DFT results

[rev-vdW-DF2] RhCl3 adsorbate on the RhAl(110) slab with mixed Al–Rh termination and a pre-existing adlayer of 4.9 C2H5 units per nm², periodic surface cell of 1.01 square nanometres: minimum bond length from adsorbed-species rhodium to surface aluminum = 2.47 angstrom, shortest adsorbate-surface Rh-Rh bond length = 2.61 angstrom, minimum bond length from adsorbed-species chlorine to surface rhodium = 2.47 angstrom, minimum bond length from adsorbed-species chlorine to surface aluminum = 2.36 angstrom, largest Rh-Cl bond length inside the adsorbate = 2.33 angstrom